Calculated properties

Compound & Space group & System & Theory & Nearest-neighbor distance averaged over all atoms [Å] & Film thickness t from the outermost nuclear positions [Å] & Minimum interatomic distance [Å] \\
\hline
(110)-oriented Rb₂SiF₆ surface & Fm-3m & slab thickness = 6.1 Å & r2SCAN & 1.956 & 5.083 & 1.681 \\